Calculated properties

CCSD(T)//ωB97X-D3(BJ) run on gas-phase ion-pair formation e⁻ + GeHMeCl → GeMeCl⁺ + H⁻ + e⁻ (remark: not checked against measurements) finished: thermodynamic threshold (T = 0 K) = 9.98 eV
PBE0-D3(BJ)//ωB97X-D3(BJ) run on the gas-phase dissociative electron attachment e⁻ + MnO2Cl → MnO2 + Cl⁻ (remark: not checked against measurements; a ground state's spin is unsure) finished: thermodynamic threshold (T = 0 K) = -0.36 eV
r2SCAN+rVV10 run on (101) surface of α-cristobalite SiO2 with a single-silanol density of 4.9 nm⁻², N atom (in C4H11NSi; bonded to 2 C and Si; accepting an H bond from O) of the adsorbed product of the step O-SiH2(NEt2)* + H → O-SiH(NEt2)* + H2 (earlier: SiH2(NEt2)2 binds at O-H and loses NEt2 as HNEt2), surface concentration Γ = 0.61 nm⁻² (remark: the product may have lower forms) finished: bond distance R(N–C) = 1.48 Å, bond distance R(N–Si) = 1.75 Å, H···A contact length of the accepted hydrogen bond (D = O) = 1.72 Å, vertical distance above the highest heavy atom of the adsorbate-free surface = 1.8 Å
PBEsol + Boltzmann transport with electron-phonon scattering run on hexagonal close-packed strontium (remark: the same calculation in r2SCAN missed its lab check on Hall coefficients for a constant mean free path; may not be converged) finished: 295 K ordinary Hall coeff. (low field, B along a, − for electrons, + for holes) = 17.9 ×10⁻¹⁰ m³/C, ordinary weak-field Hall coefficient at 295 K with the field along the c axis (negative for electron-like carriers) = 34.5 ×10⁻¹⁰ m³/C, directional mean of the ordinary Hall coefficient for ω_cτ ≪ 1 at 295 K (R_H < 0 for electrons) = 23.4 ×10⁻¹⁰ m³/C, lattice-scattering-limited Hall mobility at 295 K based on averages over directions = 86 cm² V⁻¹ s⁻¹
r2SCAN + one-dimensional multiphonon theory with HSE06 coupling run on m-zirconium dioxide, molybdenum incorporated on the zirconium sublattice (MoZr), net magnetization 1 μB (q = +1), 2 μB (q = 0) (remark: the host also self-traps holes; from an extrapolated curve; such values missed their lab check badly, and real capture can be far faster) finished: direct multiphonon hole capture cross-section at 300 K, charge state 0 = 4.5e-19 cm²
r2SCAN meta-GGA run on InGaZnO4 (amorphous, quench rate = 270 K/ps), Zn atom (with a share of the trapped electrons; neighbours O at 1.93, 2.02 and 2.24 Å; nearest metal Zn at 2.42 Å; 3.48 Å from the defect) at interstitial H (charge -1; as a hydroxyl; nearest metals In at 2.7 Å, In at 2.8 Å, Ga at 3.2 Å, In at 3.5 Å and Zn at 3.5 Å) (remark: not checked against measurements; a learned potential made the glass; it may ionize in a larger cell; metals trap two of the electrons, and in HSE06 such forms are almost never as stable as charge +1; without the cell's charged background, about 0.2 eV higher per unit of positive charge; with the core hole its sign may differ) finished: initial-state Zn 1s core-level binding energy shift relative to the Zn average in the defect-free film = 0.59 eV, initial-state contribution to the Zn 1s binding energy shift, referenced to the same atom with no defect present = 1.07 eV
rev-vdW-DF2 run on fragmentation of adsorbed CH3NC(CH2)NCH2 into CH3NCCH2 and CH2N adspecies on Si-terminated NiSi2(111) (remark: this method missed its lab check) finished: intrinsic activation energy of the surface step, from the adsorbed reactant = 0.95 eV
r2SCAN meta-GGA run on a-InGaZnO (In:Ga:Zn = 5:1:6), O atom (bonded to 2 In and 2 Zn at 1.94 to 2.23 Å), pristine structure from quench run 2 (remark: such values missed their lab check; a learned potential made the glass) finished: ¹⁷O NMR quadrupolar coupling parameter C_Q = 2.73 MHz, EFG tensor asymmetry = 0.57
r2SCAN+rVV10 run on organosilicate glass (SiCOH) with CH3/Si = 1/3 (Si30C10O55H30 model), reaction Si-O + H2 → Si-H + H-O of one molecule with one Si-O bond, attack on Si bonded to 4 O, cleaving one typical 1.61 Å bond to O that bridges 2 Si at 142° (remark: this method missed its lab check on reaction energies; the glass is a bond-switching model) finished: free energy change of the reaction at 25 °C with every gaseous species at 1 bar = 1.86 eV, free energy change of the reaction at 400 °C with every gaseous species at 1 bar = 2.31 eV, free energy change of the reaction at 900 °C with every gaseous species at 1 bar = 2.91 eV
rev-vdW-DF2 run on H loss from CH3CH2CH2C* to give CH3CH2CHC* and H* on Si-terminated C49-TiSi2(021) (a axis shortest, b axis longest) (remark: this method missed its lab check) finished: intrinsic activation energy of the surface step, from the adsorbed reactant = 0.98 eV
transition-state theory with Eckart tunneling on ωB97M-V//ωB97X-D3(BJ) run on gas-phase reaction MoOCl4 + SiF(OH)(OSiH3)2 → MoO(OSiF(OSiH3)2)Cl3 + HCl, second reactant: a molecular model of a silanol beside a fluoride; surface modeled: silica (remark: not checked against measurements) finished: log10 of the per-collision reaction probability at 100 °C in the high-pressure limit = -8.8, log10 of the per-collision reaction probability at 200 °C in the high-pressure limit = -8.6, log10 of the per-collision reaction probability at 300 °C in the high-pressure limit = -8.4, log10 of the per-collision reaction probability at 400 °C in the high-pressure limit = -8.2
r2SCAN meta-GGA run on Al0.67Sc0.33N (wurtzite), La content 16.7% of cation sites, (0001) film, ε_xx = ε_yy = -2%, single SQS cell (Al24Sc16La8N48) (remark: the same calculation in r2SCAN+rVV10 missed its lab check) finished: electromechanical coupling coefficient k_t² = 7.1 %
GGA-PBEsol run on perovskite-type SrTiO3, (110) film clamped to the lattice of BaSnO3, space group Cc, pseudocubic axes a ≤ b, single domain at 0 K and fixed strain (remark: the same calculation in r2SCAN+rVV10 missed its lab check; the cell is polar, so this may be a frozen ferroelectric's response; omits the quantum motion that keeps real SrTiO3 non-polar) finished: effective dielectric constant perpendicular to the film plane over a ±1 MV/cm field range = 38.3, P_ind normal to the film (E = 1 MV/cm) = 3.30 μC/cm2, out-of-plane W_st at 1 MV/cm = 1.65 J/cm³
detailed balance with unit sticking on optB88-vdW//rev-vdW-DF2 run on CH3F/Mo(110) (remark: the same calculation in rev-vdW-DF2 missed its lab check on binding energies) finished: log10(k_d/s⁻¹) for desorption at 200 °C = 11.1, log10(k_d/s⁻¹) for desorption at 300 °C = 11.6, log10(k_d/s⁻¹) for desorption at 400 °C = 12.0
HSE06 hybrid DFT run on P21/c ZrO2 with 6.25% of the cations replaced by Gd, charge-balanced by O vacancies at 1.56% site concentration, relaxed lattice parameters and positions (zero stress), one Zr30Gd2O63 SQS, no configurational averaging finished: mean static relative permittivity at constant strain = 19.1, minimum principal value of the static relative permittivity tensor at fixed strain = 16.5, intermediate principal static dielectric constant at constant strain = 19.6, maximum principal static dielectric constant, strain-clamped = 21.3
RPBE ΔSCF on r2SCAN+rVV10 geometries run on gaseous trimethoxy(phenyl)silane (SiPh(OMe)3), Si atom (bonded to 3 O and C), isolated gas-phase molecule finished: E_B(Si 2p3/2) (E_vac = 0, calibrated to one experimental line) = 106.95 eV, Si 2p3/2 XPS peak shift in binding energy, referenced to Si with 4 bonded H neighbours in SiH4 vapour = -0.15 eV
HISS run on an O vacancy in amorphous In-Ga-Zn oxide (In:Ga:Zn = 2:1:2), 161-atom sample no. 4, Fermi level at the conduction band minimum, against ½O2 (remark: a learned potential made the glass; not checked against measurements; corrected for the glass's own relaxation) finished: sum of the lowest formation energy and the long-range migration barrier, charge +2 = 4.19 eV
HSE06-D3//r2SCAN+rVV10 run on SiH2Cl2 on beta-Si3N4 (0001) having 6.0 NH2/nm² plus 6.0 NH/nm², non-dissociative adsorption, θ = 0.67 nm⁻² (remark: not checked against measurements) finished: E_ads (negative for stable adsorption) = -0.66 eV
RPBE on rescaled r2SCAN geometries run on rhodium metal in Fm-3m, brittle cleavage along a (111) sheet of As solutes occupying Rh lattice sites, As coverage 4.0 atoms nm⁻² or 1 per 4 primitive 1×1 cells, no net cell charge, cleavage through a 2.19 Å interlayer gap (remark: the same calculation in r2SCAN missed its lab check) finished: relaxed ΔW_sep per As atom (bulk-to-surface E_seg, negative if embrittling) = -1.21 eV, relative change in relaxed W_sep vs. the pure crystal = -20.6 %
PBEsol ΔSCF on HSE06 geometries run on amorphous InGaZn4O7 capped with amorphous Al2O3, O atom (bonded to 1 H at 0.97 Å and 3 Al at 1.98 to 2.10 Å; bonded to the added H; 1.7 Å into the amorphous Al2O3 from the interface) at an O vacancy with added 2 H (charge +4; 0.1 Å into the amorphous InGaZn4O7 from the interface) in a stack (remark: atoms' shifts narrowly missed their lab check; one small model of the interface; includes a wider rearrangement of the stack; the passivant doesn't stay bonded at the defect; includes this model's interface dipole) finished: O 1s chemical shift from the average binding energy in the bulk-like region of the amorphous InGaZn4O7 in the absence of the defect = 3.10 eV, initial-state O 1s CLS vs. the mean line of the defect-free a-InGaZn4O7 interior = 1.65 eV, final-state shift ΔE_FS(O 1s) vs. the mean line inside a-InGaZn4O7 without the defect = 1.45 eV
ωB97M-V/SMD//B3LYP-D4 run on H2O + SiH2(OH)(SiH2SiH3) → SiH2(OH)2 + Si2H6 (in water), un-ionized molecules at 1 M in pure water, without explicit solvation (remark: checked against only a few measurements) finished: free-energy change ΔG from reactants to products at 25 °C = -115.2 kJ/mol, electronic reaction energy = -98.8 kJ/mol
ωB97M-V//ωB97X-D3(BJ) run on gas-phase dissociative electron attachment e⁻ + GaCl2(dmae) → GaCl(dmae)⁻ + Cl, dmae: 2-dimethylaminoethoxo (remark: not checked against measurements) finished: thermodynamic threshold (T = 0 K) = 2.53 eV
LAK on r2SCAN geometries run on a-InGaZnO (In:Ga:Zn = 1:2:1), O atom (bonded to 2 In, 1 Ga and 1 Zn; 3.95 Å from the defect) at interstitial H (charge -1; as a hydroxyl; nearest metals Zn at 2.3 Å, Ga at 2.4 Å, Zn at 2.9 Å, In at 2.9 Å and Ga at 3.0 Å) (remark: such values missed their lab check; a learned potential made the glass; metals trap two of the electrons, and in HSE06 such forms are almost never as stable as charge +1; includes a lasting rearrangement of the glass) finished: ¹⁷O NMR quadrupolar coupling parameter C_Q = 3.13 MHz
r2SCAN with HSE06 band edges run on tetragonal perovskite BTO, copper incorporated on the titanium sublattice (CuTi) (remark: the perfect host is probably unstable at 0 K; a further charge may be stable; this method missed its lab check) finished: highest stable charge q = 0.00 e, q_min (lowest stable charge state) = -3 e